Calculated properties

AgNi2AlO4 [I-42m] was studied in LDA+U, where its net magnetic moment equals 0.5 μB per atom.